Computed values

* AgTeO3 (P21/m): r²SCAN enthalpy of formation -0.80 eV/atom
* ScZrTi2N5 (Cm): PBEsol enthalpy of formation -1.69 eV/atom
* Ta3As2O10F (C2): r²SCAN+rVV10 enthalpy of formation -2.55 eV/atom
* GdRuGe (Pnma): r²SCAN enthalpy of formation -0.71 eV/atom
* Co2Ni2Be3Si3 (P-3m1): r²SCAN enthalpy of formation -0.36 eV/atom
* Na3Ni11Co3O28 (P1): r²SCAN+rVV10 enthalpy of formation -1.15 eV/atom
* NaGeO(AsO4) (Pna2_1): r²SCAN enthalpy of formation -1.69 eV/atom
* PdTl6Pb (I4/m): r²SCAN enthalpy of formation -0.03 eV/atom
* TaNbO5 (P-6m2): PBE enthalpy of formation -2.68 eV/atom
* K2W2O7 (I4/mmm): r²SCAN enthalpy of formation -2.29 eV/atom
* LiAlS2 (F-43m): r²SCAN enthalpy of formation -1.29 eV/atom
* AgCoF5 (P-1): r²SCAN+U enthalpy of formation -1.79 eV/atom
* GdNiSi (P-6m2): r²SCAN enthalpy of formation -0.75 eV/atom
* Li4Ta5Os5Al2 (I-42m): PBE enthalpy of formation -0.15 eV/atom
* Si2O3(SO4) (C2): PBE enthalpy of formation -2.09 eV/atom
* Nb2O5 (C2/m): r²SCAN+rVV10 enthalpy of formation -2.89 eV/atom [observed: Nb2O5 (phase not stated): formation enthalpy -463.2 kcal/mol (298 K)]
* BaPtSc2O5 (P4/mbm): r²SCAN enthalpy of formation -2.82 eV/atom
* KCoAs (P4/nmm): r²SCAN+rVV10 enthalpy of formation -0.31 eV/atom
* ordered K2OsTa0.5Nb0.5O6 (I4_1/amd): HSE06+D3 enthalpy of formation -2.03 eV/atom
* TaNbMoB6 (P-6m2): r²SCAN enthalpy of formation -0.58 eV/atom
* CsBePO4 (P-3m1): r²SCAN enthalpy of formation -2.67 eV/atom
* NbMn2B4 (Immm): r²SCAN enthalpy of formation -0.60 eV/atom
* Sr2FeWO6 (P2_1/c): r²SCAN+U enthalpy of formation -2.68 eV/atom
* Ca2YSbO6 (P2_1/c): r²SCAN enthalpy of formation -2.94 eV/atom